Computed values

lead mercury tin telluride Pb3HgSn2Te6 (#38) | rev-vdW-DF2 | electronic DOS in a window of about ±0.4 eV centered on the Fermi energy 0.305 states/eV per atom
intermetallic Pt6SnPb5 (#155), ε_biax = -0.75% in the (0001) plane | AM05 | electronic DOS in a window of about ±0.4 eV centered on the Fermi energy 0.454 states/eV per atom
intermetallic La5YAu4Ag2 (#107) | r2SCAN+SOC | electronic DOS in a window of about ±0.4 eV centered on the Fermi energy 0.824 states/eV per atom
intermetallic IrRh3Cu (#8) | LDA (VWN) | electronic DOS in a window of about ±0.4 eV centered on the Fermi energy 1.176 states/eV per atom
In2B4As3N3 (#156) | DFT-LDA | electronic DOS in a window of about ±0.4 eV centered on the Fermi energy 0.136 states/eV per atom
PdTeI2 (#11) | r2SCAN+rVV10 | electronic DOS in a window of about ±0.4 eV centered on the Fermi energy 0.186 states/eV per atom
Ru2CuPtO8 (Immm) | DFT (PBEsol) | electronic DOS in a window of about ±0.4 eV centered on the Fermi energy 0.637 states/eV per atom
CsCl-type LiPd (Pm-3m) | DFT-LDA | electronic DOS in a window of about ±0.4 eV centered on the Fermi energy 0.341 states/eV per atom
Sn2S3Te (#31) | r2SCAN+rVV10 | electronic DOS in a window of about ±0.4 eV centered on the Fermi energy 0.095 states/eV per atom
SnSiTe3 (P-31m) | HSEsol | electronic DOS in a window of about ±0.4 eV centered on the Fermi energy 0.294 states/eV per atom
intermetallic Sc2Au2CuAg (#139) | HSE06 hybrid DFT | electronic DOS in a window of about ±0.4 eV centered on the Fermi energy 0.287 states/eV per atom | largest normal-mode wavenumber at the simulation cell's Brillouin-zone center 246.3 1/cm
V3Si5Ge (#5) | r2SCAN+rVV10 | electronic DOS in a window of about ±0.4 eV centered on the Fermi energy 0.445 states/eV per atom
iron iodide FeI4 (#65) | r2SCAN+rVV10 (remark: doubtful: it relaxed to a cell whose proportions differ from the given one's by over 8%) | electronic DOS in a window of about ±0.4 eV centered on the Fermi energy 0.895 states/eV per atom | largest normal-mode wavenumber at the simulation cell's Brillouin-zone center 173.3 1/cm | largest local spin magnetic moment μ_spin 3.659 μ_B
zirconium titanium germanide ZrTiGe (#129) | DFT-LDA | electronic DOS in a window of about ±0.4 eV centered on the Fermi energy 0.808 states/eV per atom
intermetallic Nb5Re (#123) | r2SCAN+rVV10 | electronic DOS in a window of about ±0.4 eV centered on the Fermi energy 0.875 states/eV per atom
La2Lu4CuAg (I4mm) | HSE06 hybrid DFT | electronic DOS in a window of about ±0.4 eV centered on the Fermi energy 1.053 states/eV per atom | G_VRH 21.60 GPa | Hill-averaged Young's modulus 55.92 GPa | largest normal-mode wavenumber at the simulation cell's Brillouin-zone center 117.1 1/cm | Voigt-Reuss-Hill Poisson ratio ν_VRH 0.294 | v_L (polycrystal) 2.982 km s⁻¹